Computed values

optB88-vdW//rev-vdW-DF2 run on SiH3N(CH3)2* → N(CH3)2* + SiH3* step on a mixed Co/Si-terminated CoSi(100) slab carrying 4.3 co-adsorbed PF3 per nm², slab cell with a surface area of 1.17 nm² (remark: the same calculation in rev-vdW-DF2 missed its lab check on clean surfaces' barriers; only an estimate, as no saddle converged) finished: apparent activation barrier, referenced to the gas-phase reactant = 0.91 eV, transition-state destabilisation relative to the clean surface, both energies referenced to the gas (positive = less stable) = 1.85 eV
r²SCAN+rVV10 run on stibnite Sb2S3 (space group Pnma), F on S's site, on the 4c site with 3 Sb neighbours at a mean 2.75 Å finished: shortest F–Sb bond length, q = +1 = 2.01 Å, F off-site displacement, q = +1 = 0.55 Å, shortest F–Sb bond length, q = -1 = 2.01 Å, F off-site displacement, q = -1 = 1.08 Å
LC-ωPBE-D3(BJ)/SMD//B3LYP-D4 run on aqueous-phase scission of the silicon–oxygen bond in Si(OH)F2-OSiH3 (a molecular model for SiO2) by HF, with 1 more explicit water and 1 M etchant, adduct-forming associative path (remark: this method missed its lab check; the change with temperature is unreliable) finished: log10(k_Eyring/s⁻¹) per bond at 80 °C with 1 mol/L etchant = 3.6
transition-state theory with Eckart tunneling on PW6B95-D3(BJ)//ωB97X-D3(BJ) run on protonolysis reaction TiBr3Cl(g) + HCl(g) → TiBr2Cl2(g) + HBr(g) (remark: the same calculation in ωB97M-V missed its lab check on rates) finished: log₁₀ of the second-order rate constant (cm³ molecule⁻¹ s⁻¹) in the infinite-pressure limit at 100 °C = -20.4, log₁₀ of the second-order rate constant (cm³ molecule⁻¹ s⁻¹) in the infinite-pressure limit at 200 °C = -18.7, log₁₀ of the second-order rate constant (cm³ molecule⁻¹ s⁻¹) in the infinite-pressure limit at 300 °C = -17.6, log₁₀ of the second-order rate constant (cm³ molecule⁻¹ s⁻¹) in the infinite-pressure limit at 400 °C = -16.7